zinc blende AlP, Y_Al, neutral by HSE06 (remark: from a small supercell, whose images affect the defect strongly) -> interatomic separation r(Y-P) for the 4 P atoms closest to Y 2.63 Å, stretching force constant between yttrium and each of its 4 nearest phosphorus atoms 7.7 eV/Å²